DFT results

Within PBEsol, Ga2Al4As5P (P3m1) is found to have a bulk modulus of 74 GPa. Within PBEsol+U, cubic Sr3PbO4 (Pm-3m, No. 221) (on the lattice of Sr3CaO4) is found to have a bulk modulus of 121 GPa. Within SevenNet-0 (machine-learned potential), orthorhombic AgCuHgSnSe4 (Ama2, No. 40) is found to have a bulk modulus of 39 GPa. Within HSE06, hexagonal CaRh3Ge2 (P6/mmm, No. 191) is found to have a bulk modulus of 153 GPa. Within SevenNet-l3i5 (machine-learned potential), Cu2GeO3 (Cc) (remark: doubtful: it relaxed to a cell whose proportions differ from the given one's by over 8%) is found to have a bulk modulus of 79 GPa. Within PBEsol, tetragonal Gd2NBi (P4/nmm, No. 129) is found to have a bulk modulus of 72 GPa. tetragonal HfFe4Al8 (I4/mmm, No. 139) (at 5 GPa) was studied in MACE-MPA-0 (machine-learned potential), where its bulk modulus equals 159 GPa. Within SevenNet-l3i5 (machine-learned potential), monoclinic Hf4Zn2Sn5 (P2/m, No. 10) is found to have a bulk modulus of 76 GPa. Within PET-OMat-S (machine-learned potential), trigonal RbMgCrBr6 (P312, No. 149) is found to have a bulk modulus of 14 GPa. Within PET-OMAD-S (machine-learned potential), tetragonal W2MoGa2 (P4/mbm, No. 127) is found to have a bulk modulus of 228 GPa. orthorhombic CrAs2 (Pnn2, No. 34) was studied in MACE-MPA-0+D3(BJ) (machine-learned potential) (remark: doubtful: it relaxed to a cell whose proportions differ from the given one's by over 8%), where its bulk modulus equals 116 GPa. trigonal Cd3Se2Te (P-3m1, No. 164) was studied in r2SCAN+rVV10, where its bulk modulus equals 67 GPa. Co3PtCu (R3m) was studied in EAM (force field), where its bulk modulus equals 160 GPa. tetragonal In2GaPBi2 (I-4m2, No. 119) (on the lattice of In2GaPSb2) was studied in MACE-MPA-0 (machine-learned potential), where its bulk modulus equals 63 GPa. Within PET-MAD-S 1.6 (machine-learned potential), Na2TlInBr4 (P-1) is found to have a bulk modulus of 20 GPa. Hf3Rh (Cmcm) (on the lattice of Ti3Rh) was studied in PBEsol, where its bulk modulus equals 298 GPa. Within MACE-MPA-0 (machine-learned potential), trigonal TiCuB (P-3m1, No. 164) is found to have a bulk modulus of 142 GPa. CaS2 (Pa-3) was studied in vdW-DF-C09, where its bulk modulus equals 51 GPa. orthorhombic CaMn2O3 (Cmmm, No. 65) was studied in PBEsol, where its bulk modulus equals 113 GPa. orthorhombic BaNa2GeSSe3 (Cmc21, No. 36) was studied in PET-OMAD-S (machine-learned potential), where its bulk modulus equals 22 GPa. Within r2SCAN, tetragonal CuAl3P2S2 (P-4m2, No. 115) is found to have a bulk modulus of 89 GPa. tetragonal Nb5Cu3 (P4/mmm, No. 123) was studied in PET-OMAD-S (machine-learned potential), where its bulk modulus equals 165 GPa. tetragonal MoCr7 (I4/mmm, No. 139) (at 6 GPa) was studied in HSE06, where its bulk modulus equals 315 GPa. Within PET-MAD-S 1.6 (machine-learned potential), hexagonal Al2SnN (P63/mmc, No. 194) (remark: doubtful: it relaxed to a cell whose proportions differ from the given one's by over 8%) is found to have a bulk modulus of 102 GPa. rhombohedral Ga2Al5As4Bi3 (R3m, No. 160) (on the lattice of Ga2Al5P4Bi3) was studied in PBEsol, where its bulk modulus equals 72 GPa. orthorhombic Mn5Ni (Amm2, No. 38) was studied in MEAM (force field), where its bulk modulus equals 142 GPa. fergusonite YNbO4 (C2/c, No. 15) was studied in PET-OMat-S (machine-learned potential), where its bulk modulus equals 132 GPa. Within PET-OMAD-S (machine-learned potential), orthorhombic ZnBe2S2Se (C222, No. 21) is found to have a bulk modulus of 90 GPa. Within PBEsol, cubic Ba4As2S (Fd-3m, No. 227) is found to have a bulk modulus of 29 GPa. Within PET-MAD-S 1.6 (machine-learned potential), monoclinic Au3AlSbP (P21/m, No. 11) is found to have a bulk modulus of 83 GPa. Within SevenNet-l3i5 (machine-learned potential), tetragonal ScPt6Bi (P4/mmm, No. 123) is found to have a bulk modulus of 182 GPa. Within PET-OMAD-S (machine-learned potential), HfMoSn2S8 (C2/m) is found to have a bulk modulus of 33 GPa.